orthorhombic Ga2BN2As (Imm2) was studied in r2SCAN, where its bulk modulus equals 166 GPa.

Co8P8Te5Se3 (P1) was studied in r2SCAN, where its bulk modulus equals 125 GPa.

monoclinic Co4Pd3Pt2Ni4 (Cm) was studied in EAM (force field), where its bulk modulus equals 188 GPa.

Within PBEsol, trigonal Rb2LiRhH6 (P-3m1) is found to have a bulk modulus of 17 GPa.

Within MEAM (force field), tetragonal V2Pd3 (I4/mmm) is found to have a bulk modulus of 215 GPa.

Within rev-vdW-DF2, cubic LaPo (Fm-3m) is found to have a bulk modulus of 52 GPa.

La2SeS3 (Pc) was studied in MACE-MPA-0 (machine-learned potential), where its bulk modulus equals 72 GPa.

Within PET-OMAD-S+D3(BJ) (machine-learned potential), Li2HgSnS3Te (Cm) is found to have a bulk modulus of 40 GPa.